First-principles data

Formula & Symmetry & Case & Functional & Remark & Result \\
\hline
Ag$_3$F$_3$O$_3$W & #146 & - & Hartree-Fock & doubtful: it relaxed to a cell whose proportions differ from the given one's by over 8% & average volume per atom 16.2 Å^3/atom \\
As$_6$Hf$_4$PbSn & #121 & +1.6% isotropic strain within the (100) plane & DFT-r2SCAN & without LO-TO splitting & highest optical phonon frequency at Γ 235 cm-1 \\
InNSr & #129 & - & WC & - & average volume per atom 20.5 Å^3/atom \\
ordered Cd$_{0.75}$Zn$_{0.25}$Te & #25 & - & DFT-PBEsol & - & average volume per atom 32.5 Å^3/atom \\
AuGaTi & #216 & -3.6% biaxial (001) strain at constant perpendicular cell length & TPSSh & - & calculated electronic band gap 1.00 eV \\
AlLi$_2$ & #63 & - & DFT-r2SCAN & - & average volume per atom 16.5 Å^3/atom \\
BeBrCl$_3$Cu$_2$ & #8 & - & DFT-PBEsol & - & bulk modulus K 33 GPa \\
copper & #225 & uniaxially strained by -1% along [110] & GFN1-xTB (tight binding) & - & E(ε) − E(0) 0.302 meV/atom; tension-positive uniaxial stress -0.714 GPa \\
Ni2CuIn & I4/mmm & - & DFT-PBEsol & - & θ$_D$ from the mean sound velocity 359.6 K \\
CdHgSSe & #160 & - & DFT-HSE06 & - & average electron effective mass 0.07 mₑ \\
CdHg3Te4 & I-42m & at 2 GPa & CHGNet 0.3.0 (machine-learned potential) & without LO-TO splitting & highest optical phonon frequency at Γ 121 cm-1 \\
GaRe$_5$ & #65 & -3% isotropic strain within the (100) plane & DFT-PBEsol & - & electronic density of states near the Fermi level (within about 0.2 eV) 0.911 states/eV per atom; E(ε) − E(0) 38.57 meV/atom; mean in-plane normal stress in the tension-positive convention -15.02 GPa \\